First-principles data

At the HSE level, a sheet of InCl₃ shows a calculated smallest direct gap of 5.434 eV. At the evGW0@r2SCAN level, RbPbBi in P6₃mc ((112̄0)-plane biaxial strain: +3%) shows a calculated smallest direct gap of 0.535 eV. At the HSE level, Ba₂MgZnAs₄ in I4̄m2 shows a calculated smallest direct gap of 0.277 eV. According to Hartree-Fock, In₃Al₃P₂As₄ in P3m1 ((0001)-plane biaxial strain: +0.75%) has a calculated smallest direct gap of 7.131 eV. At the sX-LDA level, Sn₂ZnCdTe₄ in P3m1 ((0001)-plane biaxial strain: -1%) shows a calculated smallest direct gap of 0.384 eV. According to HLE16, C₂H₂N₂S in Pnma (at p = 8 GPa) has a calculated smallest direct gap of 2.095 eV. At the rev-vdW-DF2 level, Bi₂SSe₂ in C2/m (at p = 0.5 GPa) shows a calculated smallest direct gap of 0.829 eV. At the r²SCAN level, beta-MoSi₂ in P6₂22 (-0.5% [112̄0] uniaxial strain) shows a calculated smallest direct gap of 0.693 eV.